Calculated properties

crystal & symmetry & functional & result \\
\hline
Al$_{4}$Sc$_{2}$Sr$_{6}$O$_{15}$ & No. 5 & r2SCAN meta-GGA & Sc-site V$_{zz}$ 3.14 ×10²¹ V/m²; Sc-site field-gradient asymmetry parameter 0.70; modulus of the scandium nuclear quadrupole coupling e²Qq/h 16.7 MHz; frequency of the uppermost Sc NQR line 3.39 MHz \\
Al$_{2}$FeTi & No. 216 & r2SCAN meta-GGA & reflectivity for light of wavelength 450 nm 47 %; reflectivity for light of wavelength 550 nm 50 %; reflectivity for light of wavelength 633 nm 55 %; reflectivity for light of wavelength 650 nm 56 % \\